First-principles data

InSb [F-43m], Zn on In's site at the intrinsic stacking fault on (111), charge -1, relative to its site in the bulk on the polar fault's lower-energy side
functional: HSE06 on r2SCAN geometries (VASP)
remark: not checked against measurements; uncertain by about 0.005 eV from the potential step across the fault
site energy (0.5 Å from the fault's middle towards the cation face, in hexagonal stacking): 0.031 eV
site energy (3.3 Å from the fault's middle towards the anion face, in hexagonal stacking): 0.013 eV
site energy (4.3 Å from the fault's middle towards the cation face, in cubic stacking): 0.014 eV

gas-phase reaction SiH3N(C(CH3)(NCH(CH3)2))(CH(CH3)2) → SiHN(C(CH3)(NCH(CH3)2))(CH(CH3)2) + H2
functional: r2SCAN-D4//PBE0-D3(BJ)
remark: the same calculation in ωB97M-V missed its lab check on main-group barriers
activation enthalpy at 298 K (one step): 207.7 kJ/mol

Pt(CH₂)(ads) → Pt(ads) + CH₂(ads) on Pt(111)
functional: RPBE//rev-vdW-DF2
activation barrier from the adsorbed reactant: 0.82 eV

PtSe₂ on HfS₂ (antiparallel heterobilayer, AbC BaC stacking), bottom-up stacking notation, uppercase anions, strained into a commensurate 1×1 cell
functional: rev-vdW-DF2 with spin-orbit coupling
remark: not checked against measurements
valence band maximum relative to the vacuum above (at Γ): -5.566 eV
share of the valence band maximum on layer 1 from the bottom: 0.00 %
share of the valence band maximum on layer 2 from the bottom: 100 %
conduction band minimum relative to the vacuum above (at M): -5.407 eV
share of the conduction band minimum on layer 1 from the bottom: 99 %
share of the conduction band minimum on layer 2 from the bottom: 1 %

gaseous SbF2Br, name: bromodifluoroantimony
functional: binary-encounter-Bethe (BEB) theory on Hartree-Fock orbitals with an ωB97M-V threshold
remark: not checked against measurements
total electron-impact ionization cross section at 12 eV: 0.125 Å²
total electron-impact ionization cross section at 15 eV: 1.11 Å²
total electron-impact ionization cross section at 20 eV: 2.90 Å²
total electron-impact ionization cross section at 30 eV: 5.74 Å²
total electron-impact ionization cross section at 50 eV: 8.16 Å²
total electron-impact ionization cross section at 70 eV: 8.78 Å²

Ruddlesden-Popper-type Sr₂TiO₄ in which Sr is partly replaced by La and Na (2 and 2, respectively, per 4 formula units), lowest arrangement found, stress-free, space group Cmm2
functional: r2SCAN+rVV10
remark: not checked against measurements
effective coordination number of Na: 7.9
largest displacement of Na from its ideal site: 0.15 Å
mean bond length of Sr: 2.636 Å
shortest bond of Sr: 2.393 Å
effective coordination number of Sr: 8.5
largest displacement of Sr from its ideal site: 0.09 Å

beta-Ga₂O₃ [C2/m, No. 12], Hᵢ-Be_Ga associate, charge +1, at a 4-fold site of Ga, C1 symmetry, local vibrational mode: the highest of 3, mainly a stretch of O-H
functional: HSE06 at r2SCAN's lattice
harmonic wavenumber: 3720 cm-1

diamond cubic Si [Fd-3m], interstitial Zn, neutral, 1e20 defects/cm³
functional: r2SCAN + T-matrix and Boltzmann transport
remark: this method missed its lab check
reduction of the lattice thermal conductivity at 300 K: 54 %
added thermal resistivity at 300 K: 7.1 m K/kW

non-crystalline In–Ga–Zn oxide with [In]:[Ga]:[Zn] = 2:1:3, Zn atom (bonded to 4 O; 3.45 Å from the defect) at an O vacancy holding one H (charge -1; as H on metal; the missing O was bonded to 2 In and 1 Zn; nearest metals Zn at 1.8 Å, In at 2.1 Å, In at 2.3 Å, In at 3.3 Å and In at 3.4 Å)
functional: LAK on r2SCAN geometries
remark: such values missed their lab check; a learned potential made the glass; metals trap two of the electrons, and in HSE06 such forms are almost never as stable as charge +1; includes a lasting rearrangement of the glass
quadrupole coupling C_Q of ⁶⁷Zn: -13.8 MHz

a-Al₂O₃ with an OH site density of 7.2 sites/nm², (1,3-cyclohexadiene)(p-cymene)ruthenium adsorbed, 1.11 nm² of surface per supercell
functional: transition-state theory on HSE06-D3(BJ)//r2SCAN+rVV10
remark: not checked against measurements; includes a surface proton's move; one patch of a glass that a learned potential made; the slab has a lower form
Arrhenius activation energy of molecular desorption (250 °C): 1.29 eV
log10 of the rate constant of molecular desorption in s⁻¹ (150 °C): 3.0
log10 of the rate constant of molecular desorption in s⁻¹ (250 °C): 6.0
log10 of the rate constant of molecular desorption in s⁻¹ (350 °C): 8.0
log10 of the rate constant of molecular desorption in s⁻¹ (450 °C): 9.4

hydrogen–zirconium neutral-atom pair in isolation, lowest state found, referenced to the free atoms
functional: scalar-relativistic ωB97M-V
remark: not checked against measurements
interaction energy (0.25 Å apart): 529.6 eV
interaction energy (0.3 Å apart): 366.3 eV
interaction energy (0.35 Å apart): 265.4 eV
interaction energy (0.4 Å apart): 196.8 eV
interaction energy (0.45 Å apart): 147.5 eV
interaction energy (0.5 Å apart): 111.4 eV

w-AlN, v_Al-O_N associate, charge +1, spin 3/2, about Cs symmetry, nucleus: Al with 4 N at 1.87 to 1.88 Å, 1.88 Å from the atom with the most spin, mean of 2 alike, the lower in isotropic coupling's size of 2 such
functional: DD-PBE0 on HSE06 geometries
remark: a state with opposed spins is lower; the ground state is unsure; the isotropic part lacks core polarization
isotropic ²⁷Al hyperfine coupling a: -9.34 MHz
axial ²⁷Al hyperfine coupling b (A∥ = a + 2b): 0.38 MHz

reaction MoCp(CO)2(NO)* → Mo(cyclo[CCHCHCHCH])(CO)2(NO)* + H* on Mo(110) precovered with 11.4 H per nm², slab area 1.75 × 10⁻¹⁴ cm² per cell
functional: harmonic transition-state theory on rev-vdW-DF2
remark: this method missed its lab check on clean surfaces' barriers; the barrier may be too high, as the path starts above the reactants' lowest state; may be too fast, as any rise to the separated fragments isn't counted
log10 of the reaction probability per collision from the gas (300 °C, if the layer doesn't block it): 0.0

gaseous GeH3NHNH2
functional: ωB97X-D3(BJ)
dipole moment: 1.90 D

gas-phase protolysis IrCp(CO)2 + CH3OH → Ir(CH3O)(CO)2 + CpH
functional: PW6B95-D3(BJ)//ωB97X-D3(BJ)
remark: the same calculation in ωB97M-V missed its lab check on activation energies; the saddle lies below the separated products
activation enthalpy at 298 K (from separated reactants, singlet path): 101.0 kJ/mol

otherwise H-covered Si(110), reaction SiH2Cl2(g) → SiHCl2* + H* (dissociative adsorption) at two bonded surface atoms (bare Ge and bare Ge), 1.25 nm² cell
functional: transition-state theory on rev-vdW-DF2//r2SCAN+rVV10
remark: r2SCAN+rVV10 missed its lab check on barriers
log10 of the rate constant of crossing the barrier in s⁻¹ (from the adsorbed state, 800 °C): 8.1
log10 of the rate constant of crossing the barrier in s⁻¹ (from the adsorbed state, 1000 °C): 8.7

HfSi₂ [Cmcm, No. 63], point defect Cᵢ
functional: r2SCAN
relaxation volume (216-site supercell): 12.8 Å³
distance from the defect atom to the nearest Si atom: 1.85 Å
Bader charge of the C defect atom: -2.72 e

Si3Ge (P-4m2) with B on 6.25% of the Ge sites (7.5×10²⁰ cm⁻³), ordered alloy, periodic array of neutral dopants, at the undoped r2SCAN lattice, no spin-orbit coupling
functional: TASK on r2SCAN geometries
remark: not checked against measurements
energy of the conduction valley at 0.33 of the way from Γ to Z relative to the band edge (undoped host): 0.254 eV
change on doping in the energy of the conduction valley at 0.33 of the way from Γ to Z relative to the band edge: -0.029 eV

pseudomorphic palladium on tungsten (100)
functional: r2SCAN+rVV10
remark: this method missed its lab check on wetting; the slab's magnetism may be an artefact
binding energy per atom of the first monolayer against free atoms (positive if bound): 5.61 eV
energy per atom to bury the first monolayer under the substrate's top layer: 2.56 eV

CF₃⁻ + O dissociation channel of electron attachment to an isolated CF₃O molecule, parent molecule: trifluoromethoxy radical
functional: PBE0-D3(BJ)//ωB97X-D3(BJ)
remark: not checked against measurements
thermochemical threshold energy at 0 K: 2.67 eV

SiCl₃* -> SiCl₂* + Cl* on PtSi(011) with Si termination, in the b < a < c setting
functional: harmonic transition-state theory on rev-vdW-DF2
remark: this method missed its lab check on barriers
log10 of the forward rate constant in s⁻¹ (200 °C): 8.9
log10 of the forward rate constant in s⁻¹ (300 °C): 9.5
log10 of the forward rate constant in s⁻¹ (400 °C): 10.0
log10 of the backward rate constant in s⁻¹ (300 °C, per site at unit coverages): 6.2

CrB-type WB, (100) single crystal, transport along [001], fully diffuse surface scattering (p = 0)
functional: r2SCAN + a Boltzmann size-effect model
remark: not checked against measurements; its bulk resistivity comes from a calculation that missed its lab check
thin-film resistivity at 295 K (5 nm thick): 16.9 μΩ cm
thin-film resistivity at 295 K (10 nm thick): 13.8 μΩ cm
thin-film resistivity at 295 K (20 nm thick): 12.2 μΩ cm

gaseous [Cd(OMe)2]2
functional: PBE0-D3(BJ)
dipole moment: 0.01 D
HOMO energy: -6.85 eV
theoretical HOMO-LUMO gap: 5.15 eV
zero-point energy: 432.3 kJ/mol
standard entropy at 298 K: 594 J/(mol K)
harmonic wavenumber of the strongest infrared band: 1110 cm-1

Ba₂Mg₁₇ [R3̄m, No. 166], at the r2SCAN equilibrium geometry
functional: LAK + Boltzmann transport with a constant mean free path
remark: the same calculation in r2SCAN missed its lab check
ordinary weak-field Hall coefficient at 295 K (negative if electron-like) (field along a): 3.80 ×10⁻¹⁰ m³/C
ordinary weak-field Hall coefficient at 295 K (negative if electron-like) (field along c): 3.38 ×10⁻¹⁰ m³/C
ordinary weak-field Hall coefficient at 295 K (negative if electron-like) (averaged over directions): 3.66 ×10⁻¹⁰ m³/C